Computed values

[r2SCAN meta-GGA] BaCdAs2O7 (P-1): electron effective mass at 5° from the a axis = 0.36 m_0, conduction-band effective mass 10° off the ac-plane normal = 0.44 m_0, electron effective mass m_e* at 8° from c = 0.47 m_0
[r2SCAN+rVV10] K2Ag2SnTe4 (Fmm2): conduction-band effective mass along a = 0.32 m_0, electron effective mass along c = 0.36 m_0, effective mass of electrons along the crystallographic b axis = 0.50 m_0
[r2SCAN+U] CrP2O6 (C2/c): electron effective mass along c = 1.6 m_0, effective mass of electrons along the crystallographic b axis = 2.2 m_0, conduction-band effective mass along the bc-plane normal = 28 m_0
[r2SCAN+rVV10] MoBr6 (R-3): effective mass of conduction electrons within the a–b plane = 0.76 m_0, electron effective mass along c = 1.1 m_0
[r2SCAN meta-GGA] BiAuO2 (P63/mmc): effective mass of conduction electrons within the a–b plane = 0.47 m_0, electron effective mass along c = 0.45 m_0
[r2SCAN+rVV10] K5PaSe5 (C2/m): effective mass of electrons along the crystallographic b axis = 22 m_0
[r2SCAN+rVV10] ordered AgGe0.5Si0.5Se2 (Pmn21): electron effective mass along c = 0.34 m_0, conduction-band effective mass along a = 0.51 m_0, effective mass of electrons along the crystallographic b axis = 1.7 m_0
[r2SCAN+U] Li2CrVO4 (P2/m): conduction-band effective mass along the bc-plane normal = 2.2 m_0, effective mass of electrons along the crystallographic b axis = 4.3 m_0, electron effective mass along c = 5.4 m_0